Calculated properties

crystal	space group	theory	remark	result	observed
Y2PTe	R-3m	PET-MAD-S 1.6 (machine-learned potential)	-	elastic constant C44 46.36 GPa; Poisson's ratio νH in the Hill approximation 0.241; isotropic aggregate VP 4.573 km s⁻¹; S-wave velocity of the polycrystalline material 2.671 km s⁻¹; elastic Debye temperature θD 296.4 K	-
YbLu3Co8	P-4m2, #115	optB88-vdW	doubtful: it includes the strain energy of another functional's geometry	YbCo2–LuCo2 mixing energy (Fd-3m endmembers as reference) -14.35 meV/atom	-
anatase-type stannic oxide	-	r2SCAN meta-GGA	without LO-TO splitting	highest phonon wavenumber at q = 0 (without LO–TO splitting) 753 cm-1	SnO2 (rutile, P42/mnm): highest zone-centre phonon = 776 cm⁻¹ (B2g Raman)
Ti2TaNi	P4/mmm, #123	HSE06 hybrid DFT	-	elastic constant C13 135.8 GPa; elastic constant C33 229.0 GPa; elastic constant C44 95.44 GPa; Poisson's ratio νH in the Hill approximation 0.311; isotropic aggregate VP 5.450 km s⁻¹; S-wave velocity of the polycrystalline material 2.853 km s⁻¹	-